{"compound": "Cd12GdHg2LiS16", "space_group": "Cm", "method": "r2SCAN+rVV10", "remark": "the magnetic order is undecided", "largest local moment [μ_B]": 6.97, "μ_0M_s [T]": 0.10, "ferromagnetic stabilization energy relative to the lowest competing magnetic order [meV per magnetic atom]": -1}
{"compound": "CrN3W2", "space_group": "Cmcm", "method": "r²SCAN", "modulus of elasticity in shear [GPa]": 135, "Young's modulus of elasticity [GPa]": 353}
{"compound": "NaPd6Zr", "space_group": "P4/mmm", "method": "r²SCAN", "enthalpy of formation [eV/atom]": -0.5}
{"compound": "GeSb3Te6", "space_group": "R-3m", "method": "r2SCAN+rVV10", "enthalpy of formation [eV/atom]": -0.1}
{"compound": "Ga2LaNiRh", "space_group": "P4/nmm", "system": "(112) face", "method": "r²SCAN", "remark": "on (112), C next to La and Rh, H to Rh", "energy barrier for CH4 dissociation from the molecularly adsorbed state (r²SCAN) [eV]": 1.01, "energy barrier for dissociating gaseous CH4 on the surface (r²SCAN) [eV]": 0.78, "transition-state energy E_TS for dissociative adsorption of CH4 (r²SCAN) [eV]": 0.78}
{"compound": "calcium metaborate-I", "method": "r²SCAN", "density [g/cc]": 2.71, "formation energy ΔE_cp relative to the most competing phases [meV per atom]": 22, "E_coh per atom [eV/atom]": 6.60, "experimental value": "density = 2.702 g/cm³ (I)"}
{"compound": "HS2Ta", "space_group": "P3m1", "method": "r2SCAN+rVV10", "total magnetic moment per atom [μB/atom]": 0.0}
{"compound": "CuMg2Ni3", "space_group": "R-3m", "system": "(21-31) face, without spin polarization", "method": "r²SCAN", "surface formation energy [J/m²]": 1.8}
{"compound": "Ba6SrAgSn8O24", "space_group": "Amm2", "method": "r2SCANh", "V/N [Å³ per atom]": 14}
{"compound": "N13Nb14Pt2", "space_group": "R-3m", "method": "r²SCAN", "V/N [Å³ per atom]": 11}
{"compound": "Mg2SiSe4", "space_group": "I-4", "method": "r2SCAN+rVV10", "total magnetic moment per atom [μB/atom]": 0.0}
{"compound": "AlTe3", "space_group": "P-3m1", "method": "r2SCAN+D4", "enthalpy of formation [eV/atom]": -0.2}